Simulation summary

Compound; Space group; System; Method; Result
Mg2TaN3; C2/c; P substituting for N (next to 3 Mg and 2 Ta), 1 in 24; DFT-HSE06; "calculated widest gap near the Fermi level 2.316 eV; calculated gap between filled and empty levels 2.316 eV"
Sb1 Sc2 Se1(100) surface; Pnma, #62; 16.9 Å thick film; HISS; work function 4.30 eV